DFT results

Calculations on PaRuGa2 (space group P21/m) with r²SCAN yield a calculated E$_g$^SOC of 0.00 eV.
With r²SCAN, we obtain for LaPtCuIn$_2$ (space group P4/nmm) a calculated E$_g$^SOC of 0.00 eV.
With HSE, we obtain for Ba$_2$TaAs$_3$ (space group Cmcm) a calculated E$_g$^SOC of 0.00 eV.
With r²SCAN, we obtain for Ba$_3$Zn$_2$Sn$_2$ (space group C2/m) a calculated E$_g$^SOC of 0.00 eV.
With r²SCAN, we obtain for HfCu7Al5 (space group Imm2) a calculated E$_g$^SOC of 0.00 eV.
With HSE, we obtain for Zr3PTe3 (space group P21/m) a calculated E$_g$^SOC of 0.00 eV.
With r²SCAN, we obtain for K$_4$PaTa$_3$O$_{12}$ (space group Im-3m) a calculated E$_g$^SOC of 3.03 eV.
Calculations on SrInBi$_4$ (space group Cmcm) with r2SCAN+rVV10 yield a calculated E$_g$^SOC of 0.00 eV.
Calculations on Zr$_2$PdPt$_5$ (space group Pbam) with r²SCAN yield a calculated E$_g$^SOC of 0.00 eV.
Calculations on Ti$_2$MnPt$_2$CuGa$_2$ (space group P-4m2) with r²SCAN yield a calculated E$_g$^SOC of 0.00 eV.
With r²SCAN, we obtain for Ni$_5$Cu$_2$Sb (space group I4/mmm) a calculated E$_g$^SOC of 0.00 eV.
With r2SCAN+rVV10, we obtain for Y$_3$Sb$_2$As (space group P-3m1) a calculated E$_g$^SOC of 0.00 eV.
Calculations on CaBe2Ge2-type TbIr2Si2 with r²SCAN (remark: 4f levels left out) yield a calculated E$_g$^SOC of 0.00 eV.
Calculations on Ca$_3$MgAu$_6$Ge$_4$ (space group Imm2) with r²SCAN yield a calculated E$_g$^SOC of 0.00 eV.
Calculations on Th$_2$Ru$_2$Pb (space group Cmmm) with r²SCAN yield a calculated E$_g$^SOC of 0.00 eV.
With r²SCAN, we obtain for Ba$_2$AuZn$_3$In$_4$ (space group P-4m2) a calculated E$_g$^SOC of 0.00 eV.